rutile GeO2 (space group P42/mnm), vacancy of Ge next to interstitial H, charge -2, spin 1/2, about Cs symmetry, nucleus: Ge with 6 O at 1.76 to 1.97 Å, 1.91 Å from the atom with the most spin by hybrid DFT (HSE06) => quadrupole coupling eQVzz/h of ⁷³Ge 30.8 MHz, field-gradient asymmetry η 0.23, net spin on the atom (in its Voronoi cell) -0.008 electrons, net s spin on the atom (in its PAW sphere) -0.004 electrons, net p spin on the atom (in its PAW sphere) -0.009 electrons, net d spin on the atom (in its PAW sphere) -0.001 electrons